First-principles data

According to r2SCAN+rVV10, CF₄ adsorption on clean Ia-3 Y₂O₃(111) (coverage 0.52 per nm², intact) has a Bader net charge on the adsorbed molecule or its fragments of -0.03 e and an adsorption-induced vacuum level shift of -0.19 eV. According to r2SCAN+rVV10 on rev-vdW-DF2 geometries, an ordered monolayer of the phosphonic acid C6H7O3P (R-PO(OH)2 → RPO3H* + ½ H2, R = phenyl) on clean NiAl(110) surface (3.46 molecules per nm², 2 per cell) (remark: not checked against measurements) has a reaction energy per molecule relative to the uncoated surface and gas-phase molecules (negative = favorable) of -2.62 eV and a substrate work function before coating of 4.88 eV. According to rev-vdW-DF2, chd adsorbed on Mo(110) precovered with 2.3 acac per nm² (1.75 nm² cell, acac: acetylacetonate, chd: 1,3-cyclohexadiene) (remark: the layer has a lower arrangement that the search missed) has a nearest-neighbour C_ads–Mo_surf distance of 2.23 angstrom, a nearest-neighbour H_ads–Mo_surf distance of 2.13 angstrom and a maximum C–C bond distance in the adsorbate of 1.53 angstrom. At the LAK on r2SCAN geometries level, an O atom (bonded to 1 Ga and 2 Zn; to 1 Ga and 3 Zn without the defect; 2.98 Å from the defect) at interstitial H (charge +1; as a hydroxyl; nearest metals Zn at 2.4 Å, Zn at 2.6 Å, Zn at 2.8 Å, Ga at 2.9 Å and In at 3.0 Å) in amorphous indium gallium zinc oxide with an atomic ratio of In:Ga:Zn = 1:1:2 (remark: such values missed their lab check; a learned potential made the glass; includes a lasting rearrangement of the glass) shows a ¹⁷O C_Q of 5.15 MHz. According to ωB97M-V/SMD//B3LYP-D4, peracetic-acid-mediated oxidation of the Si-Si bond of SiF₃-Si(SiH₃)(GeH₃)₂ (cluster model for SiGe) in water (3 further explicit waters, etchant at 1 mol/L, multistep oxidation) (remark: this method missed its lab check) has a ΔE_elec of the reactant complex vs. separated reactants of -35.9 kJ/mol, a TS1 electronic energy relative to infinitely separated reactants (Si-O bond forming, H transferring) of -22.6 kJ/mol, an adduct-intermediate electronic energy measured from the reactants at infinite separation of -41.5 kJ/mol, an E_el(TS2) − E_el(separated reactants) for Si-O bond formation, Si-Si and O-O bond cleavage and H transfer of -16.3 kJ/mol and an electronic energy ΔE of the product complex referenced to the free reactants of -569.0 kJ/mol. At the HSE06+rVV10 on r2SCAN+rVV10 geometries level, one Nb atom on free-standing monolayer 1H-WSe2 with two neighbouring empty Se columns (where it lands, in a periodic sheet of 77 atoms) shows an absolute HOMO level on the vacuum scale, atom side of -5.03 eV and an E_LUMO − E_vac (atom side) of -4.14 eV. At the r2SCAN on HSE06 geometries level, the S–Ge complex (S_C–Ge_C) in cubic diamond (C) (charge -1, spin 1/2, about Cs symmetry, nucleus: C with 4 C at 1.53 to 1.59 Å, 4.56 Å from the atom with the most spin) (remark: in a test radical the isotropic part was over 25% off the all-electron value) shows an isotropic ¹³C hyperfine coupling constant of 59.4 MHz and a dipolar ¹³C hyperfine coupling constant T (A∥ = a_iso + 2T) of -0.37 MHz. At the HSE06 ΔSCF on r2SCAN+rVV10 geometries level, a surface Hf atom (bonded to 6 O, and to As of the adsorbate; 1.1 Å below the adsorbate-free surface's top heavy atom) beside intact adsorbed AsH3 on hydroxylated (001) face of monoclinic-phase HfO₂ bearing 7.6 bridging OH groups per square nanometer (coverage 0.95 per nm²) (remark: its lab check passed, but had no case like this; its calibration, in a metal, may not carry over; less sure for a transition metal in a compound) shows a Hf 4f7/2 binding energy (referenced to the vacuum level of the adsorbate-free surface, calibrated to one measured line) of 21.34 eV. According to r2SCAN+rVV10, the ligand transfer F* + B(CH3)3 → CH3* + BF(CH3)2, which hands CH3 to a top Al atom (originally bonded to 5 F) on (112̄0) face of alpha-AlF₃ (1.39 nm² cell) has a zero-point correction to the activation barrier from the adsorbed state of -0.07 eV, a ZPE correction to the transition-state energy (vs. separated reactants) of 0.04 eV, a zero-point correction to the adsorption energy before reaction of 0.11 eV and a ZPVE correction to ΔE_rxn (separated products relative to separated reactants) of 0.00 eV. According to DD-PBE0 on HSE06 geometries, Fe on Al's site in wurtzite AlN in P63mc (charge 0, spin 5/2, about C3v symmetry, nucleus: Al with 4 N at 1.88 to 1.90 Å, 3.09 Å from the atom with the most spin, mean of 3 alike) has a quadrupole coupling constant C_Q(²⁷Al) of 1.72 MHz and a site spin magnetisation (Voronoi-cell integration) of 0.009 electrons. According to TASK, substitutional nitrogen (N_O) near the interface in an amorphous Al₂O₃-on-InGa₃Zn₂O₈ stack, both layers amorphous (6.3 Å into the amorphous InGa3Zn2O8 from interface 1) (remark: one site in one model; includes a wider rearrangement of the stack; an unsure charge correction; the same calculation in HSE06 missed its lab check) has a +5/+4 trap level above the valence band edge of amorphous InGa₃Zn₂O₈ of 1.10 eV. At the rev-vdW-DF2 level, MoS₂ in P6₃/mmc (2H polytype, in tension along [0001], other stresses relaxed) shows a true tensile stress σ at ε = 1% of 0.46 GPa, a true tensile stress σ at ε = 2.5% of 0.96 GPa, a true tensile stress σ at ε = 5% of 1.52 GPa, a true tensile stress σ at ε = 7.5% of 1.75 GPa, a true tensile stress σ at ε = 8.8% of 1.85 GPa and a true tensile stress σ at ε = 10% of 1.87 GPa. According to G0W0@ωB97X-D3(BJ)//ωB97X-D3(BJ), gaseous Se(NH2)(NHtBu) (name: amido(tert-butylamido)selenium) (remark: not checked against measurements) has an ionization energy of occupied level 15, counted from the highest, degenerate levels grouped of 20.6 eV, an ionization energy of occupied level 16, counted from the highest, degenerate levels grouped of 22.5 eV, an ionization energy of occupied level 17, counted from the highest, degenerate levels grouped of 24.6 eV, an ionization energy of occupied level 18, counted from the highest, degenerate levels grouped of 27.0 eV and an ionization energy of occupied level 19, counted from the highest, degenerate levels grouped of 28.0 eV. According to r2SCAN+rVV10, a single adatom of W on Cu(111) with one quarter of its top-layer sites taken by Ir (remark: this method missed its lab check on metal adatoms; the adatom is metastable, as it's lower once it enters or rearranges the surface; the added element's arrangement is assumed) has an adatom adsorption energy, E_ads = E(slab+atom) − E(slab) − E(atom) of -4.599 eV. At the r2SCAN ΔSCF level, a Ga atom (neighbours O at 1.88, 1.93, 1.97, 2.02 and 2.24 Å; nearest metal Ga at 2.70 Å; 3.68 Å from the defect) at an O vacancy (charge +2; the missing O was bonded to 3 Ga; nearest metals Ga at 1.7 Å, Ga at 2.0 Å, Ga at 2.8 Å, Ga at 3.3 Å and Ga at 3.3 Å) in Ga₂O₃ in the amorphous state (remark: not checked against measurements; a learned potential made the glass; includes a lasting rearrangement of the glass; without the cell's charged background, about 0.2 eV higher per unit of positive charge) shows a Ga 2p XPS binding energy shift vs. the mean over Ga atoms in the defect-free film of 0.69 eV. According to DFT-HSE06, La on Si's site with added H near the interface of nitrided SiO2 on the polar faces of 4H-SiC (2.9 Å into the 4H-SiC from interface 1, the Si face, (0001), of 4H-SiC against nitrided SiO2) (remark: one site in one model; shallow levels aren't counted) has an equilibrium defect charge at E_F − E_V = 0, referenced to the 4H-SiC valence band of 1 e and a stable defect charge in the n-type limit (E_F = E_CBM) of 4H-SiC of -1 e. At the detailed balance with unit sticking on r2SCAN+rVV10//rev-vdW-DF2 level, adsorbed Al(CH₃)₂Cl on the Al/Cu-terminated (001) facet of the η2 phase of CuAl (lattice parameters a > c > b) (remark: the same calculation in rev-vdW-DF2 missed its lab check on binding energies) shows a log10 of the desorption rate constant in s⁻¹ at 200 °C of -0.8, a log10 of the desorption rate constant in s⁻¹ at 300 °C of 2.5 and a log10 of the desorption rate constant in s⁻¹ at 400 °C of 4.7. According to r2SCAN ΔSCF on r2SCAN+rVV10 geometries, a Hf atom (in C12H28HfO4; bonded to 4 O, and to O of the surface) of reacted Hf(OiPr)4 (split into C9H21HfO3 (on O) and C3H7O (on Si)) on CH₃-functionalized a-SiO₂ with 4.1 Si-CH₃ sites per nm² (coverage 0.34 per nm²) (remark: its lab check passed, but had no case like this; one small patch, and a learned potential made the glass; its calibration, in a metal, may not carry over; other products may be lower; less sure for a transition metal in a compound) has a Hf 4f7/2 binding energy (referenced to the vacuum level of the adsorbate-free surface, calibrated to one measured line) of 21.23 eV. According to r2SCAN+rVV10 with HSE06 band edges, Cu on Sb's site in BiSbTe3 in P2/m (an ordered alloy, with the pure elements as reservoirs) (remark: an unsure finite-size correction; not checked against measurements) has a defect formation energy E^f for a mid-gap Fermi level of 0.44 eV and an energetically most favorable charge state, Fermi level halfway between VBM and CBM of -2 e. According to DFT-PBEsol, the band of the scissor of NH2 bonded to Si (one mode per cell) at the reacting site after the step N-HfCl2(NH2)* + NH3 → N-HfCl(NH2)2* + HCl (earlier: HfCl4 binds at N-H and loses Cl as HCl, then NH3 replaces the grafted group's Cl with NH2, releasing HCl) on β-Si3N4(0001) with 6.0 NH2 and 6.0 NH per nm² (1.5 nm² cell) (remark: such values missed their lab check in r2SCAN+rVV10; the product may have lower forms) has a band position (harmonic approximation) of 1542 cm⁻¹. At the LAK on r2SCAN geometries level, an O atom (bonded to 1 In, 1 Ga and 2 Zn; 3.67 Å from the defect) at interstitial H (charge -1; as a hydroxyl; nearest metals Zn at 2.4 Å, Zn at 2.5 Å, Ga at 2.9 Å, Ga at 3.2 Å and In at 3.3 Å) in amorphous indium gallium zinc oxide with an atomic ratio of In:Ga:Zn = 3:1:2 (remark: such values missed their lab check; a learned potential made the glass; it may ionize in a larger cell; metals trap two of the electrons, and in HSE06 such forms are almost never as stable as charge +1; includes a lasting rearrangement of the glass; the sign means little, as η is near 1) shows a ¹⁷O C_Q of 3.08 MHz. According to r2SCAN on HSE06 geometries, the P–P complex (P_Si–P_Ge) in zinc-blende Si₀.₅Ge₀.₅ (an ordered alloy, charge +1, spin 1/2, about C3v symmetry) has a total spin-up minus spin-down population of the Ge atoms of 0.19 electrons, a total spin-up minus spin-down population of the P atoms of 0.59 electrons and a total spin-up minus spin-down population of the Si atoms of 0.22 electrons. At the DD-PBE0 on HSE06 geometries level, the Mg–C complex (Mg_Si–C_Si) in 4H-SiC (4H polytype, charge +1, spin 3/2, on the hexagonal site of Si and the quasi-cubic site of Si, about Cs symmetry, nucleus: C with 3 Si at 1.85 to 1.86 Å and 1 Mg at 2.13 Å, 3.15 Å from the atom with the most spin, mean of 2 alike) shows an isotropic ¹³C hyperfine coupling constant of 11.8 MHz, a dipolar ¹³C hyperfine coupling constant T (A∥ = a_iso + 2T) of 12.7 MHz and a site spin magnetisation (Voronoi-cell integration) of 0.408 electrons. According to r2SCAN on r2SCAN+rVV10 geometries, one He atom in amorphous GeO2 (at one cell's bottleneck, in a ring of 7 Ge and 7 O atoms, centred 1.95 Å from the nearest atom of the undisturbed glass, closest contact He to O 2.32 Å) (remark: not checked against measurements; a learned potential made the glass) has a gas permeation barrier, taken as the maximum insertion energy along the easiest path through the glass with respect to the free gas of 0.47 eV and a diffusion barrier (highest point on the lowest-barrier path through the glass, relative to the lowest-energy site) of 0.45 eV. At the r2SCAN+rVV10 level, the reaction O-AlEt2* + H2O → O-AlEt(OH)* + C2H6 (co-reactant's ligand exchange; following O-H* + AlEt3 → O-AlEt2* + C2H6; the grafted Al is bonded to one O and one OH of the surface) on amorphous Ta2O5 with 4.7 OH per nm² (1.27 nm² cell) (remark: one patch of a glass that a learned potential made) shows a zero-point energy correction to the activation energy from the adsorbed state of -0.10 eV, a ZPE correction to the transition state energy, referenced to the separated reactants of 0.02 eV, a zero-point energy correction to the adsorption energy before reaction of 0.12 eV and a ZPE(separated products) − ZPE(separated reactants) of 0.07 eV. According to RPBE//rev-vdW-DF2, the reaction Ru(cymene)(tmm)* → Ru(tmm)* + cymene* on Ru(0001) precovered with 5.0 H per nm² (1.59 nm² cell, cymene: p-cymene, tmm: trimethylenemethane) (remark: the search may have missed a lower arrangement of the layer; the saddle is mainly another motion than the bond's breaking; the reactant is unbound in this method, so this means little) has an activation energy (E_a) relative to the adsorbed reactant state of 0.76 eV. At the RPBE//r2SCAN+rVV10 level, the etch reaction MnCl2(s) + PF3(g) → MnCl2(PF3)(g) of MnCl₂(s) in R-3m (remark: only r2SCAN+rVV10 has a lab check's verdict) shows a ΔE_rxn per atom removed (overall reaction) of 0.81 eV. At the r2SCAN on HSE06 geometries level, B on Ga's site next to Cd on Ga's site in wurtzite GaN in P63mc (charge 0, spin 1/2, about C1 symmetry, nucleus: B with 4 N at 1.61 to 1.67 Å, part of the defect, 1.61 Å from the atom with the most spin) shows a site spin magnetisation (Voronoi-cell integration) of -0.012 electrons. At the r2SCAN with a full core hole level, an O atom (neighbours Ga at 2.00 Å (which has 6 O), Zn at 2.02 Å (4 O), In at 2.19 Å (5 O), In at 2.35 Å (5 O)) in amorphous indium gallium zinc oxide with an atomic ratio of In:Ga:Zn = 3:2:1 (defect-free, quenched sample 2, 1 eV broadening, energy scale calibrated to ZnO's measured peak) (remark: not checked against measurements; a learned potential made the glass) shows an O K-edge XAS peak cross-section (1st of 3 peaks) of 0.59 Mb, a X-ray absorption cross-section σ at the 2nd of 3 O K-edge peaks of 0.79 Mb and an O K-edge XANES intensity at the top of peak 3 of 3 (as a cross section) of 1.00 Mb. At the r2SCAN-D4//ωB97X-D3(BJ) level, the gas-phase abstraction Cu(hfac)(vtms) + H → Cu(Si(CH2)(CH3)2(CHCH2))(hfac) + H2 (hfac: hexafluoroacetylacetonate, vtms: vinyltrimethylsilane, SiC5H12) (remark: the same calculation in ωB97M-V missed its lab check on activation energies) shows an activation enthalpy ΔH‡ at 298 K for the doublet pathway from isolated reactants of 7.6 kJ/mol. According to DFT-r2SCAN, vacancy-compensated Sr-doped Pca2₁ Hf₀.₅Zr₀.₅O₂, Sr on 6.25% of cation sites and vacancies on 3.12% of O sites ((001) film at +2% biaxial strain, one quasi-random Hf15Zr15Sr2O62 cell, single domain, axis 1 the long one and 3 along the polarization as counted from fluorite) (remark: not checked against measurements) has an elastic constant C44 of 76 GPa, an elastic constant C55 of 48 GPa and an elastic constant C66 of 76 GPa. According to HISS, an O vacancy with 2 Y in place of 2 Hf beside it near the interface of monoclinic HfO2(001) on amorphous SiO2 (0.2 Å into the monoclinic HfO2 from interface 1) (remark: one site in one model; a metastable level in HSE06; the defect moves or rebonds away from this site; the same calculation in HSE06 missed its lab check) has a trap level E_t(+1/0) above E_V of monoclinic HfO₂ of 0.08 eV.